Computed values

Within GGA-PBEsol, Mn₆ZnSnN₂ in P4/mmm (at the lattice parameters of Mn₆ZnGeN₂) is found to have a mean distance to the nearest neighbour of 2.008 Å and a mean distance from the Sn site to its 12 nearest neighbours of 2.655 Å.
Within r2SCAN+D3(BJ), orpiment (As₂S₃) in P2₁/c (uniaxial strain ∥ [001]: -3.6%, transverse dimensions constant) is found to have a mean distance to the nearest neighbour of 2.256 Å, a shortest distance from S to its first shell of neighbours of 2.247 Å and a longest distance from S to its first shell of neighbours of 2.283 Å.
Within GGA-PBEsol, Co3CuNi4 in P4/mmm (on the lattice of Co3CuAl4) is found to have a mean distance to the nearest neighbour of 2.462 Å and a mean distance from the Ni site to its first shell of neighbours of 2.560 Å.
Within HSE, ordered CdSe₀.₈Te₀.₂ in R3m ((11-20) in-plane biaxial strain of +1%, no out-of-plane cell relaxation) is found to have a mean distance to the nearest neighbour of 2.694 Å, a shortest distance from Se to its first shell of neighbours of 2.672 Å and a longest distance from Se to its first shell of neighbours of 2.702 Å.
FePt₅ in P4/mmm (spin spiral, turn angle 120°) was studied in GGA-PBEsol, where its mean distance to the nearest neighbour equals 2.678 Å.
Within r²SCAN, AgPO₃ in R-3 (at the lattice parameters of AgVO₃) is found to have a mean distance to the nearest neighbour of 1.915 Å and a mean distance from the P site to its 3 nearest neighbours of 1.799 Å.
FePS4 in C2/m (on the lattice of FePSe4) was studied in r2SCAN+rVV10, where its mean distance to the nearest neighbour equals 2.320 Å and its mean distance from the S site to its 3 nearest neighbours equals 2.336 Å.
Cu₂SnS₃ in P-3m1 (at the lattice parameters of Cd₂SnS₃) was studied in GGA-PBEsol, where its mean distance to the nearest neighbour equals 2.489 Å and its mean distance from the Cu site to its 6 nearest neighbours equals 2.383 Å.